Computed values

* CoNiLi$_{2}$O$_{4}$ (#15): HSE06 HSE06 mean altermagnetic band splitting 0.079 eV
* Pt$_{3}$NbSi (#129), compare: mixture: LDA LDA equilibrium volume 15.20 Å3/atom, formation energy in the local density approximation -0.752 eV per atom
* WCuF$_{8}$ (#15): r²SCAN+rVV10 ΔH$_{f}$ -2.5 eV per atom
* Pd$_{3}$Nd$_{2}$Sb$_{4}$ (#64): r²SCAN+rVV10 volume per atom 22 Å3/atom
* CrFeS$_{3}$ (#161): r2SCAN largest altermagnetic splitting between spin-up and spin-down bands 0.24 eV, mean altermagnetic band splitting 0.041 eV, stabilization energy of the best altermagnetic state over the best non-altermagnetic state 69.7 meV per magnetic atom
* Co3MnSe4 (P-42m): r²SCAN+rVV10 maximum local magnetic moment 3.39 μB, μ_0M_s 0.00 T, magnitude of the spin polarisation P at the Fermi energy 0.00 %
* MoSi (#221): r2SCAN bulk modulus K 225 GPa
* Ge2SiO6 (P-421m): r2SCAN theoretical bandgap energy 3.3 eV
* Al$_{2}$MgSe$_{4}$ (#62): r²SCAN+rVV10 net magnetic moment μ 0.0 μB/atom
* MnVO3 (P-1), double counting: following, bands: pbesol, kelvin: 600: PBEsol+DMFT at 600 K magnetic-ion share of the DMFT DOS at the gap edge where that share is smaller (0 if gapless or if a wide band sets the gap) 83 %
* Cu2VO3 (C2/m): r²SCAN+U volume per atom 11 Å3/atom
* CaZrSe3 (Pnma): r2SCAN D$_{calc}$ 4.84 g/cm3, formation energy with respect to competing phases 65 meV per atom, cohesion energy 4.88 eV per atom